Computed values

trigonal K3HCl2 in P-3m1 by GAM => single-crystal elastic constant C13 11.06 GPa, single-crystal elastic constant C33 27.12 GPa, single-crystal elastic constant C44 11.43 GPa, Poisson's ratio (Hill) 0.264, polycrystalline longitudinal elastic wave velocity vl 3.991 km/s, aggregate shear-wave velocity VS 2.260 km/s
tetragonal Pd2PtSn in P4/mmm by DFT-HSE06 => single-crystal elastic constant C13 140.2 GPa, single-crystal elastic constant C33 256.4 GPa, single-crystal elastic constant C44 81.83 GPa, Poisson's ratio (Hill) 0.334, polycrystalline longitudinal elastic wave velocity vl 4.486 km/s, aggregate shear-wave velocity VS 2.241 km/s
hexagonal YOs in P6_3/mmc by DFT-PBEsol => single-crystal elastic constant C13 77.12 GPa, single-crystal elastic constant C33 360.1 GPa, single-crystal elastic constant C44 35.22 GPa, ħω_p (directional average) 5.463 eV, intraband plasma frequency ωp (E ∥ ab) 2.619 eV, intraband plasma energy for polarisation parallel to the c axis 8.707 eV
tetragonal MgRuGa in I4mm by DFT-r2SCAN => single-crystal elastic constant C13 64.42 GPa, single-crystal elastic constant C33 103.7 GPa, single-crystal elastic constant C44 76.86 GPa, Poisson's ratio (Hill) 0.236, polycrystalline longitudinal elastic wave velocity vl 5.097 km/s, aggregate shear-wave velocity VS 2.998 km/s
trigonal PbHgSe2 in P3m1 by SOGGA11 => single-crystal elastic constant C13 18.93 GPa, single-crystal elastic constant C33 28.33 GPa, single-crystal elastic constant C44 3.03 GPa, Poisson's ratio (Hill) 0.398, polycrystalline longitudinal elastic wave velocity vl 2.230 km/s, aggregate shear-wave velocity VS 0.920 km/s
Cd3Zn5S5Se3 in P3m1 by DFT-PBEsol => single-crystal elastic constant C13 43.23 GPa, single-crystal elastic constant C33 119.1 GPa, single-crystal elastic constant C44 20.64 GPa, Poisson's ratio (Hill) 0.335, polycrystalline longitudinal elastic wave velocity vl 4.466 km/s, aggregate shear-wave velocity VS 2.225 km/s
rhombohedral YScIn2N4 in R-3m by DFT-PBEsol => single-crystal elastic constant C13 98.36 GPa, single-crystal elastic constant C33 328.7 GPa, single-crystal elastic constant C44 75.89 GPa, Poisson's ratio (Hill) 0.278, polycrystalline longitudinal elastic wave velocity vl 6.705 km/s, aggregate shear-wave velocity VS 3.720 km/s
RaSr2Se3 in P-3m1 by DFT-PBEsol => single-crystal elastic constant C13 30.40 GPa, single-crystal elastic constant C33 68.43 GPa, single-crystal elastic constant C44 34.34 GPa, Poisson's ratio (Hill) 0.250, polycrystalline longitudinal elastic wave velocity vl 3.732 km/s, aggregate shear-wave velocity VS 2.155 km/s
rhombohedral PbCdSe2 in R3m by rVV10 => single-crystal elastic constant C13 23.25 GPa, single-crystal elastic constant C33 77.19 GPa, single-crystal elastic constant C44 5.81 GPa, Poisson's ratio (Hill) 0.379
trigonal BaMgSbH in P3m1 by DFT-PBEsol => single-crystal elastic constant C13 21.17 GPa, single-crystal elastic constant C33 34.04 GPa, single-crystal elastic constant C44 31.28 GPa, Poisson's ratio (Hill) 0.210, polycrystalline longitudinal elastic wave velocity vl 3.807 km/s, aggregate shear-wave velocity VS 2.305 km/s
rhombohedral Te2As2S in R-3m by BEEF-vdW => single-crystal elastic constant C13 11.08 GPa, single-crystal elastic constant C33 23.21 GPa, single-crystal elastic constant C44 9.59 GPa, Poisson's ratio (Hill) 0.222
hexagonal hafnium(III) nitride in P6_3/mmc by DFT-PBEsol => single-crystal elastic constant C13 141.5 GPa, single-crystal elastic constant C33 583.7 GPa, single-crystal elastic constant C44 140.1 GPa, Poisson's ratio (Hill) 0.244, polycrystalline longitudinal elastic wave velocity vl 6.084 km/s, aggregate shear-wave velocity VS 3.540 km/s [experimental value: HfN (cubic, Fm-3m): Poisson's ratio = 0.25]
trigonal TiW2Mo2C5 in P3m1 by DFT-PBEsol => single-crystal elastic constant C13 165.9 GPa, single-crystal elastic constant C33 841.2 GPa, single-crystal elastic constant C44 164.9 GPa, largest local magnetic moment (spin contribution) 0.329 μ_B, Poisson's ratio (Hill) 0.256, polycrystalline longitudinal elastic wave velocity vl 7.581 km/s
BeCd2Zn3Te6 in P3m1 by DFT-PBEsol => single-crystal elastic constant C13 29.89 GPa, single-crystal elastic constant C33 92.67 GPa, single-crystal elastic constant C44 17.37 GPa, Poisson's ratio (Hill) 0.313, polycrystalline longitudinal elastic wave velocity vl 3.610 km/s, aggregate shear-wave velocity VS 1.884 km/s
rhombohedral RbMg4P2Bi in R-3m by DFT-PBEsol => single-crystal elastic constant C13 15.76 GPa, single-crystal elastic constant C33 55.30 GPa, single-crystal elastic constant C44 22.71 GPa, Poisson's ratio (Hill) 0.233, polycrystalline longitudinal elastic wave velocity vl 4.354 km/s, aggregate shear-wave velocity VS 2.567 km/s
tetragonal GaSbSe4 in P-42c by rVV10 => single-crystal elastic constant C13 8.79 GPa, single-crystal elastic constant C33 20.58 GPa, single-crystal elastic constant C44 6.08 GPa, Poisson's ratio (Hill) 0.347